Simulation summary

La2ZnGa7 (space group P-4m2) by DFT (r2SCAN) → colour CIELAB (L*) 82, colour CIELAB (a*) 1, colour CIELAB (b*) 0.00, colour CIELAB (C*) 1
Ca-Au-Ga-Al compound CaAuGa2Al (space group Imm2) by DFT (r2SCAN) → unscreened plasma energy of free electrons 5.49 eV, least unscreened plasma energy over polarisations 5.26 eV, lowest plasmon 13.18 eV, sunlight absorbed by an opaque piece 42 %, daylight through a 10 nm film 16 %, width of hyperbolic range 0.00 eV
scandium platinum carbide (Sc3PtC4) (space group Immm) by DFT (r2SCAN) → mean Bader charge (Sc) 1.69 e, mean Bader charge (Pt) -0.36 e, mean Bader charge (C) -1.18 e
Ni-Zn-Al compound Ni2Zn2Al (space group Imma) by DFT (r2SCAN) → states at the Fermi level 0.38 per eV per atom
AgSnTe3 (space group C2/m) by r²SCAN+rVV10 → interband ε2 (0.5 eV) 34, interband ε2 (0.75 eV) 27, interband ε2 (1 eV) 20, interband ε2 (1.25 eV) 17, interband ε2 (1.5 eV) 18, interband ε2 (2 eV) 14
Y2ScP2 (space group P4/mbm) by DFT (r2SCAN) → mean Bader charge (Y) 1.59 e, mean Bader charge (Sc) 0.83 e, mean Bader charge (P) -2.01 e
lutetium gold germanide (LuAuGe) (space group P63mc) by DFT (r2SCAN) → interband ε2 (0.5 eV) 12, interband ε2 (0.75 eV) 16, interband ε2 (1 eV) 13, interband ε2 (1.25 eV) 13, interband ε2 (1.5 eV) 15, interband ε2 (2 eV) 24
Au-In compound AuIn4 (space group Ccce) by DFT (r2SCAN) → states at the Fermi level per eV per atom of its element (Au 5d) 0.061, states at the Fermi level per eV per atom of its element (In 5s) 0.098, states at the Fermi level per eV per atom of its element (In 5p) 0.35